Compound; Symmetry; System; Theory; Result
trigonal CdHgSSe; #156; (0001) biaxial strain, ε = -1.6%; r2SCAN meta-GGA; "E_strain 4.045 meV per atom; direction-averaged in-plane stress σip (positive for tension) -1.395 GPa"
monoclinic PbSeS; #10; -; DFT (PBEsol); formation energy -0.2 eV per atom